Crystal; Case; Theory; Remark; BDE at 0 K [eV]
Ta(NH2)2(g) dissociating to Ta(NH2)(g) and NH2(g); -; CCSD(T)//ωB97X-D3(BJ); not checked against measurements; 4.37
the gas-phase dissociation Ta(NEtMe) → Ta + NEtMe; -; PBE0-D3(BJ)//ωB97X-D3(BJ); "not checked against measurements; an atom's spin-orbit lowering may be too small"; 3.54
gas-phase dissociation GaMe(NCO) → GaMe + NCO; -; ωB97M-V//ωB97X-D3(BJ); not checked against measurements; 2.80
reaction ZrOF(g) → ZrF(g) + O(g); -; ωB97M-V//ωB97X-D3(BJ); "not checked against measurements; a ground state's spin is unsure"; 7.52
gas-phase dissociation Mo(iPrCp) → Mo + iPrCp; -; PBE0-D3(BJ)//ωB97X-D3(BJ); not checked against measurements; 2.14
gas-phase dissociation SiHEt → SiH + C2H5; -; CCSD(T)//ωB97X-D3(BJ); not checked against measurements; 2.91
reaction AlCl2(OH)(g) → AlCl(OH)(g) + Cl(g); -; PBE0-D3(BJ)//ωB97X-D3(BJ); not checked against measurements; 4.88
reaction MgFCl(g) → MgF(g) + Cl(g); -; CCSD(T)//ωB97X-D3(BJ); not checked against measurements; 4.74
reaction MoSF4(g) → MoF4(g) + S(g); -; r2SCAN-D4//ωB97X-D3(BJ); not checked against measurements; 4.25
gas-phase dissociation TiF(NMe2) → TiF + NMe2; -; B2GP-PLYP-D3(BJ)//ωB97X-D3(BJ); not checked against measurements; 3.60
reaction MoOS2(g) → MoS2(g) + O(g); -; ωB97M-V//ωB97X-D3(BJ); not checked against measurements; 5.65
the gas-phase dissociation RuCp(allyl)(CO) → Ru(allyl)(CO) + Cp; -; r2SCAN-D4//ωB97X-D3(BJ); not checked against measurements; 4.16
gas-phase dissociation MgEtCl → MgEt + Cl; -; ωB97M-V//ωB97X-D3(BJ); not checked against measurements; 4.93
the gas-phase dissociation ZnMe(NHMe) → ZnMe + NHMe; -; ωB97M-V//ωB97X-D3(BJ); not checked against measurements; 3.25
the gas-phase dissociation Y(NH2)2 → Y(NH2) + NH2; -; B2GP-PLYP-D3(BJ)//ωB97X-D3(BJ); not checked against measurements; 3.64
gas-phase dissociation TMCTS → C3H13O4Si4 (SMILES C[SiH]1O[SiH]O[SiH](C)O[SiH](C)O1) + CH3; parent molecule: 2,4,6,8-tetramethylcyclotetrasiloxane; ωB97M-V//ωB97X-D3(BJ); not checked against measurements; 4.14
the gas-phase dissociation MoF(NH2) → MoF + NH2; -; ωB97M-V//ωB97X-D3(BJ); not checked against measurements; 3.48
the gas-phase dissociation AlHI → AlI + H; -; PBE0-D3(BJ)//ωB97X-D3(BJ); not checked against measurements; 1.60
gas-phase dissociation TeCl(OMe) → Te(OMe) + Cl; -; r2SCAN-D4//ωB97X-D3(BJ); not checked against measurements; 2.76
reaction SbO2(g) → SbO(g) + O(g); -; CCSD(T)//ωB97X-D3(BJ); not checked against measurements; 2.98
the gas-phase dissociation GeF(NH2)3 → Ge(NH2)3 + F; -; r2SCAN-D4//ωB97X-D3(BJ); not checked against measurements; 5.46
gas-phase dissociation AlMe2(NMe2) → AlMe(NMe2) + CH3; -; CCSD(T)//ωB97X-D3(BJ); not checked against measurements; 3.57
gas-phase dissociation BH2(SiMe3) → BH2 + SiMe3; -; B2GP-PLYP-D3(BJ)//ωB97X-D3(BJ); not checked against measurements; 3.62
gas-phase dissociation GeMe(OH) → Ge(OH) + CH3; -; r2SCAN-D4//ωB97X-D3(BJ); not checked against measurements; 2.60
the gas-phase dissociation MoO2Cl2(NHMe2) → MoO2Cl2 + HNMe2; -; ωB97M-V//ωB97X-D3(BJ); not checked against measurements; 0.94
the gas-phase dissociation C2H3Cl → CHCl + CH2; parent molecule: chloroethylene; CCSD(T)//ωB97X-D3(BJ); "not checked against measurements; a ground state's spin is unsure; spin-contaminated"; 7.03
gas-phase dissociation ZrCl3(NHMe) → ZrCl3 + NHMe; -; B2GP-PLYP-D3(BJ)//ωB97X-D3(BJ); not checked against measurements; 4.13
gas-phase dissociation BBr3(NCMe) → BBr3 + MeCN; NCMe: acetonitrile; CCSD(T)//ωB97X-D3(BJ); not checked against measurements; 0.45
gas-phase dissociation Mo(iPrCp)2 → Mo(iPrCp) + iPrCp; -; ωB97M-V//ωB97X-D3(BJ); not checked against measurements; 5.59
InF(OH)(g) dissociating to InF(g) and OH(g); -; r2SCAN-D4//ωB97X-D3(BJ); not checked against measurements; 1.63
reaction NHBr(g) → NH(g) + Br(g); -; ωB97M-V//ωB97X-D3(BJ); not checked against measurements; 2.09
gas-phase dissociation YH(OMe)2 → YH(OMe) + OCH3; -; PBE0-D3(BJ)//ωB97X-D3(BJ); not checked against measurements; 4.69